Simulation summary

| Crystal | Space group | Theory | Mass per unit volume [g/cm3] | Average distance from each atom to its closest neighbor [Å] | a-axis length [Å] | c [Å] | Average distance from the Sn site to its 4 nearest neighbors [Å] |
|---|---|---|---|---|---|---|---|
| Co1 Mg1 Sn1 | P4/nmm | PBEsol | 6.305 | 2.616 | 4.129 | 6.238 | 2.563 |